First-principles data

GFN1-xTB (tight binding) predicts that Ti₄S₃Se₄Te (No. 156) (remark: doubtful: it relaxed to a cell whose proportions differ from the given one's by over 8%) has a density of states within about 0.4 eV of the Fermi energy of 0.923 states/eV per atom.
rev-vdW-DF2 predicts that B₆N₅Sb (No. 187) has a density of states within about 0.4 eV of the Fermi energy of 0.086 states/eV per atom.
GGA-PBEsol predicts that PtFe (R-3m) (-3% biaxial strain in the (0001) plane) (remark: not the ground state) has a density of states within about 0.4 eV of the Fermi energy of 1.189 states/eV per atom, a largest local magnetic moment (spin contribution) of 2.258 Bohr magnetons and a mean in-plane stress σ_∥ (positive = tensile) of -17.32 GPa. As measured, unstrained PtFe (CuAuI type, P4/mmm) has an ordered moment of 2.8 μB (for Fe, 300 K, ordered, moment parallel to c, neutron diffraction).
r2SCAN+rVV10 gives ZrTiTa2Ir4Si4 (Pm) a density of states within about 0.4 eV of the Fermi energy of 0.465 states/eV per atom.
r²SCAN gives LiNbO2 (P3m1) a density of states within about 0.4 eV of the Fermi energy of 0.262 states/eV per atom.
rVV10 predicts that Ge₅C₇ (No. 156) has a density of states within about 0.4 eV of the Fermi energy of 0.147 states/eV per atom.
LAK predicts that Sn₂GeSiTe₈ (No. 111) has a density of states within about 0.4 eV of the Fermi energy of 0.551 states/eV per atom.
GFN1-xTB (tight binding) gives Si₈CGe₇ (No. 38) (-2% uniaxial strain along [100]) a density of states within about 0.4 eV of the Fermi energy of 0.087 states/eV per atom, an energy difference ΔE with respect to the unstrained lattice of 3.145 meV per atom and a σ (uniaxial, tension positive) of -2.376 GPa.